crystal  theory  remark  result
crystalline Nb<sub>3</sub>TiN<sub>4</sub> gate electrode on amorphous ZrO<sub>2</sub>, interfacial oxygen 7 nm⁻²  r²SCAN  a learned potential made the glass  vacuum WF of the gate electrode with the dielectric removed 6.637 eV
crystalline TiVN<sub>2</sub> gate electrode on amorphous HfSiO<sub>4</sub>, interfacial oxygen 4.5 nm⁻²  r²SCAN  a learned potential made the glass  vacuum WF of the gate electrode with the dielectric removed 5.752 eV
crystalline Ru<sub>3</sub>Ti gate electrode on amorphous ZrO<sub>2</sub>, interfacial oxygen 4.5 nm⁻²  r²SCAN  a learned potential made the glass  vacuum WF of the gate electrode with the dielectric removed 4.902 eV; W<sub>sep</sub> (unrelaxed) 3.374 J/m2
Ta3Ca on amorphous HfO2  r²SCAN  a learned potential made the glass  vacuum WF of the gate electrode with the dielectric removed 2.776 eV; W<sub>sep</sub> (unrelaxed) 2.706 J/m2
Co<sub>3</sub>Tc gate electrode on amorphous ZrO<sub>2</sub>  r²SCAN  a learned potential made the glass  vacuum WF of the gate electrode with the dielectric removed 4.376 eV; W<sub>sep</sub> (unrelaxed) 2.163 J/m2
MgZr on amorphous ZrO2  r²SCAN  a learned potential made the glass  vacuum WF of the gate electrode with the dielectric removed 3.485 eV; W<sub>sep</sub> (unrelaxed) 2.634 J/m2
crystalline HfTaN2 on amorphous Al2O3  r²SCAN  a learned potential made the glass  vacuum WF of the gate electrode with the dielectric removed 4.398 eV; W<sub>sep</sub> (unrelaxed) 1.095 J/m2
Nb<sub>3</sub>Ba gate electrode on amorphous Al<sub>2</sub>O<sub>3</sub>  r²SCAN  a learned potential made the glass  vacuum WF of the gate electrode with the dielectric removed 2.272 eV; W<sub>sep</sub> (unrelaxed) 1.969 J/m2
crystalline Au3Ta on amorphous ZrO2 with 4.5 O/nm² between them  r²SCAN  a learned potential made the glass  vacuum WF of the gate electrode with the dielectric removed 5.893 eV; W<sub>sep</sub> (unrelaxed) 3.344 J/m2
Bi<sub>3</sub>In gate electrode on amorphous HfO<sub>2</sub>  r²SCAN  a learned potential made the glass  vacuum WF of the gate electrode with the dielectric removed 3.940 eV; W<sub>sep</sub> (unrelaxed) 0.416 J/m2
crystalline Ir<sub>3</sub>Zn gate electrode on amorphous Al<sub>2</sub>O<sub>3</sub>, interfacial oxygen 7 nm⁻²  r²SCAN  a learned potential made the glass  vacuum WF of the gate electrode with the dielectric removed 5.497 eV; W<sub>sep</sub> (unrelaxed) 1.900 J/m2
crystalline Ta<sub>3</sub>YN<sub>4</sub> gate electrode on amorphous Al<sub>2</sub>O<sub>3</sub>  r²SCAN  a learned potential made the glass  vacuum WF of the gate electrode with the dielectric removed 3.035 eV; W<sub>sep</sub> (unrelaxed) 1.208 J/m2